Formula & Symmetry & Theory & r2SCAN high-frequency relative permittivity \\
\hline
CdSiSb2 & I-42d & r2SCAN meta-GGA & 14.59 \\
Bi$_2$GeO$_5$ & Cmc2$_1$, No. 36 & r2SCAN meta-GGA & 4.85 \\
FeAl$_3$ & P4$_2$/mnm, No. 136 & r2SCAN meta-GGA & 21.18 \\
Ag$_2$HgSiSe$_3$S & Cm, No. 8 & r2SCAN meta-GGA & 8.11 \\
Zn$_3$In$_2$F$_8$ & R-3m, No. 166 & r2SCAN meta-GGA & 2.86 \\
Zn$_2$GeSiN$_4$ & P2$_1$, No. 4 & r2SCAN meta-GGA & 5.11 \\
TlIBr2 & R-3m & r2SCAN meta-GGA & 4.23 \\
CdIn$_2$Se$_2$S$_2$ & P-42m, No. 111 & r2SCAN meta-GGA & 6.16 \\
ZrSn(BO$_3$)$_2$ & R-3, No. 148 & r2SCAN meta-GGA & 4.25 \\
CaGe$_6$N$_8$ & Imm2, No. 44 & r2SCAN meta-GGA & 4.94 \\
Pb$_2$CdTeO$_6$ & C2/c, No. 15 & r2SCAN meta-GGA & 5.22 \\
CuAu-I ordered InGaAs2 & P-4m2 & r2SCAN meta-GGA & 12.61 \\
CsGaS2-mC16 & C2/c & r2SCAN meta-GGA & 3.53 \\
wurtzite-derived ZnTiN$_2$ & - & r2SCAN meta-GGA & 7.24 \\
SnSeS & P2$_1$/c, No. 14 & r2SCAN meta-GGA & 5.84 \\
orthorhombic antiperovskite Ba$_3$GeO & - & r2SCAN meta-GGA & 14.06 \\
palmierite-type Ba$_3$Nb$_2$O$_8$ & - & r2SCAN meta-GGA & 3.56 \\
Cu$_2$MgSiSe$_3$S & Cm, No. 8 & r2SCAN meta-GGA & 6.90 \\
ScAsO4 & I41/a & r2SCAN meta-GGA & 4.24 \\
CaGeO$_3$ perovskite & Pnma, No. 62 & r2SCAN meta-GGA & 4.05 \\
InAlSeS$_2$ & Cc, No. 9 & r2SCAN meta-GGA & 5.40 \\
Al$_2$WO$_6$ & P4$_2$/mnm, No. 136 & r2SCAN meta-GGA & 4.49 \\
SrGe2 & Pnma & r2SCAN meta-GGA & 13.23 \\
Al3AsSe3 & Cm & r2SCAN meta-GGA & 6.00 \\
Os$_2$Ge$_3$ & P-4c2, No. 116 & r2SCAN meta-GGA & 20.96 \\
Ga4GeSb2Te & I-42m & r2SCAN meta-GGA & 14.49 \\
CuMg$_2$InSe$_4$ & I-42m, No. 121 & r2SCAN meta-GGA & 6.37 \\
zinc-blende MgTe & - & r2SCAN meta-GGA & 4.97 \\
CdInSbTe & R3m & r2SCAN meta-GGA & 10.96 \\
Mg$_2$Cd$_2$TeSe$_3$ & C2, No. 5 & r2SCAN meta-GGA & 5.40 \\
Ca$_4$Sb$_2$O$_9$ & P-3c1, No. 165 & r2SCAN meta-GGA & 3.43 \\
La$_3$ScO$_6$ & R-3, No. 148 & r2SCAN meta-GGA & 4.10 \\